compound & symmetry & system & theory & result \\
\hline
CoAl (cobalt monoaluminide) & P2$_{1}$3 & - & EAM (force field) & maximum zone-centre phonon frequency ω$_{max}$ of the modelled cell 331.5 cm^-1 \\
SbScO3 & R3m & - & HISS & maximum zone-centre phonon frequency ω$_{max}$ of the modelled cell 767.7 cm^-1 \\
WSr$_{2}$O$_{5}$ & C2/c & +2.4% biaxial strain parallel to (001) & PET-OMAD-S (machine-learned potential) & maximum zone-centre phonon frequency ω$_{max}$ of the modelled cell 918.3 cm^-1; strain energy 7.476 meV atom⁻¹; mean in-plane normal stress in the tension-positive convention 2.791 GPa \\
cubic barium titanium oxide & Pm$\bar{3}$m & - & PBEsol & maximum zone-centre phonon frequency ω$_{max}$ of the modelled cell 749.0 cm^-1 \\
Cu$_{2}$ScNaCl$_{6}$ & R$\bar{3}$ & - & AM05 & maximum zone-centre phonon frequency ω$_{max}$ of the modelled cell 309.0 cm^-1 \\
BaZrSiO5 & C2/c & - & PBEsol & maximum zone-centre phonon frequency ω$_{max}$ of the modelled cell 915.6 cm^-1 \\
Si (elemental silicon) & Cmmm & - & MACE-MPA-0 (machine-learned potential) & maximum zone-centre phonon frequency ω$_{max}$ of the modelled cell 298.1 cm^-1 \\
pyrite-type silicon dioxide & - & - & r2SCAN & maximum zone-centre phonon frequency ω$_{max}$ of the modelled cell 832.4 cm^-1 \\
CdCP$_{2}$ & P2$_{1}$/c & at the lattice parameters of HgCP$_{2}$ & rVV10 & maximum zone-centre phonon frequency ω$_{max}$ of the modelled cell 1270 cm^-1 \\
Ba2Ag2Bi2SeS5 & Pm & - & r2SCAN & maximum zone-centre phonon frequency ω$_{max}$ of the modelled cell 252.7 cm^-1; energy of mixing ΔE$_{mix}$ (reference states: BaAgBiSe$_{3}$ and BaAgBiS$_{3}$, both in space group P21/m) 3.074 meV atom⁻¹ \\
VLi$_{3}$S$_{3}$Se & R3m & - & HSEsol & maximum zone-centre phonon frequency ω$_{max}$ of the modelled cell 540.6 cm^-1 \\
SnAg$_{2}$BeTe$_{3}$Se & P1 & - & HSE06 & maximum zone-centre phonon frequency ω$_{max}$ of the modelled cell 461.7 cm^-1; energy of mixing ΔE$_{mix}$ (reference states: BeAg$_{2}$SnSe$_{4}$ and BeAg$_{2}$SnTe$_{4}$, both in space group I$\bar{4}$) 7.333 meV atom⁻¹ \\